First-principles data

| crystal | symmetry | system | method | remark | formation energy E_f [eV] |
|---|---|---|---|---|---|
| IrFe3 | No. 225 | neutral Fe_Ir defect, 32-site supercell, μ_Ir at the Ir-rich limit | DFT-PBEsol | - | -0.20 |
| TeSe2 | No. 5 | neutral Vac_Se defect, 24-site supercell, μ_Te at the Te-rich limit | optB88-vdW | doubtful: it includes the strain energy of another functional's geometry | 1.05 |
| TaIr7 | Fm-3m | neutral Ir vacancy (next to 10 Ir and 2 Ta), 32-atom cell, Ta-rich | DFT (LDA) | doubtful: it includes the strain energy of another functional's geometry | 2.92 |
| Pd2Te3Se | No. 4 | neutral Vac_Pd defect (next to 2 Se and 4 Te), 24 atoms per supercell, pure elements as reference | vdW-DF3-opt2 | doubtful: it includes the strain energy of another functional's geometry | 1.03 |
| LaYSbO2 | I4mm | neutral B interstitial, 25-atom cell, from the pure elements | rev-vdW-DF2 | doubtful: it includes the strain energy of another functional's geometry | 2.11 |
| Sn2GaTi6 | No. 157 | neutral Ga_Sn defect, 27 atoms per supercell, pure elements as reference | DFT (LDA) | doubtful: it includes the strain energy of another functional's geometry | 0.29 |
| MoV2Ge6 | No. 21 | neutral Va_V defect, 36 atoms per supercell, pure elements as reference | r2SCAN+rVV10 | doubtful: it includes the strain energy of another functional's geometry | 2.02 |
| Zn2MgS3 | No. 157 | neutral S_Zn defect (site 2 of 2), 36 atoms per supercell, pure elements as reference | DFT-r2SCAN | - | 4.28 |
| Fe6CoPtNi4 | Cm | neutral Fe vacancy (site 6 of 6), 36-atom cell, from the pure elements | MACE-MPA-0 (machine-learned potential) | - | 1.60 |
| SnAg2GeBr6 | No. 146 | neutral Vac_Ge defect, 40 atoms per supercell, pure elements as reference | DFT-HSE06 | doubtful: it includes the strain energy of another functional's geometry | 1.12 |
| MgCd3SeTe3 | P3m1 | neutral Cd vacancy (next to 1 Se and 3 Te), 32-atom cell, from the pure elements | DFT-r2SCAN | doubtful | 3.03 |
| Co2CrGe Heusler alloy | - | neutral Vac_Cr defect, 32 atoms per supercell, pure elements as reference | DFT-PBEsol | - | 0.77 |
| Sn4SeTe3 | No. 13 | neutral Sn_Se defect, 32 atoms per supercell, pure elements as reference | DFT-HSE06 | doubtful: it includes the strain energy of another functional's geometry | 1.48 |
| HgAg2Br4 | No. 121 | neutral Br_Hg defect, 35 atoms per supercell, pure elements as reference | DFT (LDA) | doubtful: it includes the strain energy of another functional's geometry | 1.56 |
| In4AlAs4Sb | I-4m2 | neutral As interstitial, 30-atom cell, from the pure elements | DFT-HSE06 | doubtful: it includes the strain energy of another functional's geometry | 2.63 |
| Nb5TaAs3P3 | No. 44 | neutral Vac_Ta defect, 48 atoms per supercell, pure elements as reference | DFT-PBEsol | - | 3.76 |
| Mo7TaN8 | No. 8 | neutral Vac_Mo defect (site 3 of 5), 32 atoms per supercell, pure elements as reference | DFT-PBEsol | - | 1.51 |
| AgLa4Mg3 | No. 123 | neutral Vac_Ag defect, 32 atoms per supercell, pure elements as reference | DFT-PBEsol | - | 1.25 |
| GeSi8C3 | Pmm2 | neutral Si vacancy (site 2 of 5), 48-atom cell, from the pure elements | DFT (LDA) | doubtful: it includes the strain energy of another functional's geometry | 1.34 |
| In3Ag5 | No. 156 | neutral Vac_Ag defect (site 2 of 5), 32-site supercell, μ_Ag at the Ag-rich limit | PET-OMAD-S (machine-learned potential) | - | 0.78 |
| Mo4P3As5 | No. 8 | neutral Vac_As defect (site 5 of 5), 36 atoms per supercell, pure elements as reference | vdW-DF2 | doubtful: it includes the strain energy of another functional's geometry | 0.32 |
| ZrSnGe2O7 | No. 5 | neutral Sn_i defect, 33 atoms per supercell, pure elements as reference | SevenNet-0 (machine-learned potential) | - | 2.82 |
| RuVTi2O6 | No. 146 | neutral Va_Ti defect (site 2 of 2), 40 atoms per supercell, pure elements as reference | DFT-r2SCAN | - | 3.44 |
| AlGaS3 | No. 1 | neutral Al_i defect, 30 atoms per supercell, pure elements as reference | SCAN | doubtful: it includes the strain energy of another functional's geometry | 1.00 |